Simulation summary

P-type carriers in Ni2In-type SrF2 was studied in r2SCAN + spin-orbit coupling, where its Seebeck coefficient α for a doping density of 1e+18/cm³ at 300 K equals 698 μV K⁻¹, its Seebeck coefficient α for a doping density of 1e+19/cm³ at 300 K equals 500 μV K⁻¹, its Seebeck coefficient α for a doping density of 1e+20/cm³ at 300 K equals 306 μV K⁻¹ and its Seebeck coefficient α for a doping density of 1e+21/cm³ at 300 K equals 140 μV K⁻¹.
Within r2SCAN + spin-orbit coupling, mobile electrons in Au2 Ba1 S4 Sn1 (space group C2221) (remark: The undoped crystal's own electrons and holes change the coefficient by 10 μV/K or more up to 10¹⁸ per cm³ at 900 K, and the second set's often at heavier doping and lower temperature too. Those values hang on the gap, and on giving electrons and holes the same relaxation time. r2SCAN usually makes a gap too narrow. HSE06 gives these bands a gap of 1.40 eV) is found to have a Seebeck coefficient α for a doping density of 1e+18/cm³ at 300 K of -377 μV K⁻¹, a Seebeck coefficient α for a doping density of 1e+19/cm³ at 300 K of -189 μV K⁻¹, a Seebeck coefficient α for a doping density of 1e+20/cm³ at 300 K of -58 μV K⁻¹ and a Seebeck coefficient α for a doping density of 1e+21/cm³ at 300 K of -21 μV K⁻¹.